NaNCO (R-3) was studied in PBEsol (remark: without LO-TO splitting), where its top zone-centre optical mode equals 2145 cm⁻¹. Ti$_{2}$HfGa$_{5}$ (I4mm) (same cell size and shape as Sc$_{2}$HfGa$_{5}$) was studied in optB88-vdW, where its computed energy band gap equals 0.0 eV.